monoclinic Bi$_{3}$InS$_{3}$Se$_{3}$ (space group Cm, No. 8), P-for-Se substitution (next to 6 Bi), 1 in 9
functional: PBE+D3(BJ)
remark: doubtful: the moment doesn't fit the electron count, so bands are partly filled on this k-mesh
total magnetic moment per cell: 0.552 μB
largest on-site spin moment: 0.056 μB

Mn2InB2 (space group Cmmm), (100) surface, 8.6 Å film
functional: PBE
remark: doubtful
calculated energy band gap: 0.00 eV

orthorhombic Ga$_{3}$AlP$_{3}$Sb (space group Pmm2, No. 25)
functional: r2SCAN
cell volume per atom: 22.2 Å3/atom

YLuCl6 (space group C2)
functional: LDA
calculated energy band gap: 4.40 eV

rock salt BaO(110) surface (space group Fm$\bar{3}$m, No. 225), 5.9 Å film
functional: AM05
E$_{vac}$ − E$_{VBM}$: 1.70 eV
expt.: BaO (Fm-3m): ionisation energy 5 eV (photoemission threshold)

cubic MoTi (space group Pm$\bar{3}$m, No. 221)
functional: PET-OMat-S (machine-learned potential)
cell volume per atom: 15.8 Å3/atom

monoclinic CuAlSSe (space group Cc, No. 9)
functional: B3PW91
calculated energy band gap: 2.60 eV

monoclinic Mg$_{2}$CdHg$_{2}$S$_{2}$Te$_{3}$(010) surface (space group Cm, No. 8), 4.4 Å film
functional: HSE06
calculated direct gap E$_{g}$,dir: 2.948 eV